At the LDA level, BaNiOSe in Cmcm (remark: doubtful: it includes the strain energy of another functional's geometry) shows a ΔEf of -1.5 eV atom⁻¹.

According to LDA, Ca3Cu2O4Cl2 in I4/mmm has a ΔEf of -2.4 eV atom⁻¹.